Relaxed structures from a DFT study of CF2 adsorbed on Rh(100)

They can include metastable forms and reference structures, such as a clean host or a free molecule. Learned potentials proposed many of the starting structures, and made any amorphous part.

A slab (CF2Rh80), relaxed in rev-vdW-DF2 with the first 48 atoms held:
83
Lattice="10.7803 0 0 0 10.7803 0 0 0 22.5" pbc="T T F"
Rh 0 0 6
Rh 2.695 0 6
Rh 5.39 0 6
Rh 8.085 0 6
Rh 0 2.695 6
Rh 2.695 2.695 6
Rh 5.39 2.695 6
Rh 8.085 2.695 6
Rh 0 5.39 6
Rh 2.695 5.39 6
Rh 5.39 5.39 6
Rh 8.085 5.39 6
Rh 0 8.085 6
Rh 2.695 8.085 6
Rh 5.39 8.085 6
Rh 8.085 8.085 6
Rh 1.347 1.347 7.906
Rh 4.043 1.347 7.906
Rh 6.738 1.347 7.906
Rh 9.433 1.347 7.906
Rh 1.347 4.043 7.906
Rh 4.043 4.043 7.906
Rh 6.738 4.043 7.906
Rh 9.433 4.043 7.906
Rh 1.347 6.738 7.906
Rh 4.043 6.738 7.906
Rh 6.738 6.738 7.906
Rh 9.433 6.738 7.906
Rh 1.347 9.433 7.906
Rh 4.043 9.433 7.906
Rh 6.738 9.433 7.906
Rh 9.433 9.433 7.906
Rh 0 0 9.811
Rh 2.695 0 9.811
Rh 5.39 0 9.811
Rh 8.085 0 9.811
Rh 0 2.695 9.811
Rh 2.695 2.695 9.811
Rh 5.39 2.695 9.811
Rh 8.085 2.695 9.811
Rh 0 5.39 9.811
Rh 2.695 5.39 9.811
Rh 5.39 5.39 9.811
Rh 8.085 5.39 9.811
Rh 0 8.085 9.811
Rh 2.695 8.085 9.811
Rh 5.39 8.085 9.811
Rh 8.085 8.085 9.811
Rh 4.043 1.347 11.73
Rh 9.433 1.346 11.729
Rh 1.348 1.35 11.73
Rh 6.737 1.35 11.73
Rh 1.35 4.043 11.734
Rh 4.043 4.048 11.739
Rh 6.736 4.043 11.734
Rh 9.433 4.037 11.741
Rh 1.35 6.737 11.734
Rh 4.043 6.733 11.739
Rh 6.736 6.737 11.734
Rh 9.433 6.744 11.741
Rh 1.348 9.43 11.73
Rh 4.043 9.433 11.73
Rh 6.738 9.43 11.73
Rh 9.433 9.434 11.729
Rh 0.001 0 13.553
Rh 2.693 0 13.554
Rh 5.393 0 13.554
Rh 8.085 0 13.553
Rh 0.013 2.678 13.552
Rh 2.698 2.696 13.554
Rh 5.388 2.696 13.554
Rh 8.072 2.678 13.552
Rh 2.687 5.39 13.561
Rh 5.399 5.39 13.561
Rh 8.106 5.39 13.643
Rh 10.759 5.39 13.642
Rh 0.014 8.102 13.552
Rh 2.698 8.084 13.554
Rh 5.388 8.085 13.554
Rh 8.072 8.102 13.552
C 9.433 5.392 15.181
F 9.434 4.316 16.016
F 9.434 6.471 16.014

A slab (CF2Rh80), relaxed in rev-vdW-DF2 with the first 48 atoms held:
83
Lattice="10.7803 0 0 0 10.7803 0 0 0 22.5" pbc="T T F"
Rh 0 0 6
Rh 2.695 0 6
Rh 5.39 0 6
Rh 8.085 0 6
Rh 0 2.695 6
Rh 2.695 2.695 6
Rh 5.39 2.695 6
Rh 8.085 2.695 6
Rh 0 5.39 6
Rh 2.695 5.39 6
Rh 5.39 5.39 6
Rh 8.085 5.39 6
Rh 0 8.085 6
Rh 2.695 8.085 6
Rh 5.39 8.085 6
Rh 8.085 8.085 6
Rh 1.347 1.347 7.906
Rh 4.043 1.347 7.906
Rh 6.738 1.347 7.906
Rh 9.433 1.347 7.906
Rh 1.347 4.043 7.906
Rh 4.043 4.043 7.906
Rh 6.738 4.043 7.906
Rh 9.433 4.043 7.906
Rh 1.347 6.738 7.906
Rh 4.043 6.738 7.906
Rh 6.738 6.738 7.906
Rh 9.433 6.738 7.906
Rh 1.347 9.433 7.906
Rh 4.043 9.433 7.906
Rh 6.738 9.433 7.906
Rh 9.433 9.433 7.906
Rh 0 0 9.811
Rh 2.695 0 9.811
Rh 5.39 0 9.811
Rh 8.085 0 9.811
Rh 0 2.695 9.811
Rh 2.695 2.695 9.811
Rh 5.39 2.695 9.811
Rh 8.085 2.695 9.811
Rh 0 5.39 9.811
Rh 2.695 5.39 9.811
Rh 5.39 5.39 9.811
Rh 8.085 5.39 9.811
Rh 0 8.085 9.811
Rh 2.695 8.085 9.811
Rh 5.39 8.085 9.811
Rh 8.085 8.085 9.811
Rh 1.348 1.344 11.731
Rh 4.042 1.343 11.731
Rh 6.738 1.347 11.73
Rh 9.432 1.347 11.73
Rh 1.348 4.046 11.731
Rh 4.042 4.047 11.731
Rh 6.738 4.043 11.73
Rh 9.432 4.043 11.73
Rh 1.351 6.742 11.742
Rh 4.039 6.742 11.742
Rh 6.733 6.739 11.735
Rh 9.437 6.739 11.735
Rh 1.351 9.429 11.743
Rh 4.038 9.428 11.742
Rh 6.733 9.431 11.735
Rh 9.438 9.431 11.735
Rh 2.695 0.015 13.552
Rh 5.394 0.005 13.555
Rh 10.776 0.005 13.555
Rh 0.002 2.695 13.554
Rh 2.695 2.695 13.55
Rh 5.388 2.695 13.554
Rh 8.085 2.695 13.555
Rh 2.696 5.375 13.552
Rh 5.394 5.385 13.555
Rh 8.085 5.392 13.555
Rh 10.776 5.385 13.555
Rh 5.399 8.085 13.561
Rh 8.085 8.085 13.552
Rh 10.771 8.085 13.562
Rh 8.085 10.779 13.555
Rh 2.696 8.085 13.732
C 2.658 8.076 15.595
F 2.621 7.01 16.388
F 2.67 9.131 16.401

A slab (CF2Rh80), relaxed in rev-vdW-DF2 with the first 48 atoms held:
83
Lattice="10.7803 0 0 0 10.7803 0 0 0 22.5" pbc="T T F"
Rh 0 0 6
Rh 2.695 0 6
Rh 5.39 0 6
Rh 8.085 0 6
Rh 0 2.695 6
Rh 2.695 2.695 6
Rh 5.39 2.695 6
Rh 8.085 2.695 6
Rh 0 5.39 6
Rh 2.695 5.39 6
Rh 5.39 5.39 6
Rh 8.085 5.39 6
Rh 0 8.085 6
Rh 2.695 8.085 6
Rh 5.39 8.085 6
Rh 8.085 8.085 6
Rh 1.347 1.347 7.906
Rh 4.043 1.347 7.906
Rh 6.738 1.347 7.906
Rh 9.433 1.347 7.906
Rh 1.347 4.043 7.906
Rh 4.043 4.043 7.906
Rh 6.738 4.043 7.906
Rh 9.433 4.043 7.906
Rh 1.347 6.738 7.906
Rh 4.043 6.738 7.906
Rh 6.738 6.738 7.906
Rh 9.433 6.738 7.906
Rh 1.347 9.433 7.906
Rh 4.043 9.433 7.906
Rh 6.738 9.433 7.906
Rh 9.433 9.433 7.906
Rh 0 0 9.811
Rh 2.695 0 9.811
Rh 5.39 0 9.811
Rh 8.085 0 9.811
Rh 0 2.695 9.811
Rh 2.695 2.695 9.811
Rh 5.39 2.695 9.811
Rh 8.085 2.695 9.811
Rh 0 5.39 9.811
Rh 2.695 5.39 9.811
Rh 5.39 5.39 9.811
Rh 8.085 5.39 9.811
Rh 0 8.085 9.811
Rh 2.695 8.085 9.811
Rh 5.39 8.085 9.811
Rh 8.085 8.085 9.811
Rh 1.35 1.347 11.73
Rh 4.043 1.345 11.734
Rh 6.737 1.345 11.734
Rh 9.43 1.347 11.73
Rh 1.346 4.043 11.729
Rh 4.037 4.043 11.741
Rh 6.744 4.043 11.741
Rh 9.434 4.043 11.729
Rh 1.35 6.738 11.73
Rh 4.043 6.74 11.734
Rh 6.737 6.74 11.734
Rh 9.43 6.738 11.73
Rh 1.348 9.433 11.73
Rh 4.048 9.433 11.739
Rh 6.733 9.433 11.739
Rh 9.433 9.433 11.73
Rh 0 0.002 13.554
Rh 5.39 0.009 13.561
Rh 0 2.694 13.553
Rh 2.678 2.681 13.552
Rh 5.39 2.716 13.643
Rh 8.102 2.681 13.552
Rh 0 5.391 13.553
Rh 2.678 5.404 13.552
Rh 5.39 5.369 13.642
Rh 8.102 5.404 13.552
Rh 0 8.083 13.554
Rh 2.696 8.088 13.554
Rh 5.39 8.077 13.562
Rh 8.085 8.088 13.554
Rh 2.696 10.778 13.554
Rh 8.085 10.778 13.554
C 5.39 4.043 15.181
F 4.314 4.043 16.016
F 6.468 4.043 16.015
